First-principles data

| Compound | System | Functional | Remark | Result |
|---|---|---|---|---|
| gaseous AlH2F | 10 Pa diluted in 100 Pa N$_{2}$ | unimolecular rate theory on r2SCAN-D4//PBE0-D3(BJ) | the same calculation in ωB97M-V missed its lab check on main-group rates; the program warned about an electronic state | log10 of the total unimolecular decomposition rate constant in s⁻¹ at 100 °C, one-step channels -32.3; log10 of the total unimolecular decomposition rate constant in s⁻¹ at 200 °C, one-step channels -23.0; log10 of the total unimolecular decomposition rate constant in s⁻¹ at 300 °C, one-step channels -17.0; log10 of the total unimolecular decomposition rate constant in s⁻¹ at 400 °C, one-step channels -12.8 |
| gaseous Al(C2H5)3 | 10 Pa diluted in 100 Pa N$_{2}$ | unimolecular rate theory on CCSD(T)//PBE0-D3(BJ) | the same calculation in ωB97M-V missed its lab check on main-group rates | log10 of the total unimolecular decomposition rate constant in s⁻¹ at 100 °C, one-step channels -5.7; log10 of the total unimolecular decomposition rate constant in s⁻¹ at 200 °C, one-step channels -1.8; log10 of the total unimolecular decomposition rate constant in s⁻¹ at 300 °C, one-step channels 0.8; log10 of the total unimolecular decomposition rate constant in s⁻¹ at 400 °C, one-step channels 2.6; temperature giving a total first-order rate constant of 0.01 s⁻¹ for one-step unimolecular decomposition 195 °C |
| gaseous Al(N(CH3)2)2I | 10 Pa diluted in 100 Pa N$_{2}$ | unimolecular rate theory on ωB97M(2)//PBE0-D3(BJ) | the same calculation in ωB97M-V missed its lab check on main-group rates | log10 of the total unimolecular decomposition rate constant in s⁻¹ at 100 °C, one-step channels -11.7; log10 of the total unimolecular decomposition rate constant in s⁻¹ at 200 °C, one-step channels -6.4; log10 of the total unimolecular decomposition rate constant in s⁻¹ at 300 °C, one-step channels -2.9; log10 of the total unimolecular decomposition rate constant in s⁻¹ at 400 °C, one-step channels -0.4; temperature giving a total first-order rate constant of 0.01 s⁻¹ for one-step unimolecular decomposition 330 °C |